Simulation summary

According to r²SCAN, LuCoGe<sub>2</sub> (space group Cmcm, orthorhombic) (b > c > a) has a lattice constant a of 4.034 Å, a lattice constant b of 16.510 Å and a lattice constant c of 4.057 Å. Experimentally, Ba5Pb3 (I4/mcm) has a = 9.04, c = 16.816 Å (tI32). At the r²SCAN level, Ba5Pb3 (space group I4/mcm) (remark: the structure isn't fully relaxed) shows a lattice constant a of 9.144 Å and a lattice constant c of 17.350 Å. According to LDA, polar orthorhombic (Pca2_1) Hf<sub>0.5</sub>Zr<sub>0.5</sub>O<sub>2</sub>, V on 12.5% of cation sites, compensating cation vacancies on 3.12% of cation sites (relaxed lattice parameters and positions (zero stress), one Zr<sub>14</sub>Hf<sub>13</sub>V<sub>4</sub>O<sub>64</sub> SQS, no configurational averaging) (remark: not checked against measurements) has a lattice constant a of 5.221 Å, a lattice constant b of 4.941 Å and a lattice constant c of 5.005 Å. At the LDA level, (Be, Si)-codoped w-GaN with Be on 12.5% and Si on 12.5% of cation sites (relaxed lattice parameters and positions (zero stress), one Ga<sub>36</sub>Be<sub>6</sub>Si<sub>6</sub>N<sub>48</sub> SQS, no configurational averaging) (remark: not checked against measurements) shows a lattice constant a of 3.081 Å and a lattice constant c of 5.024 Å.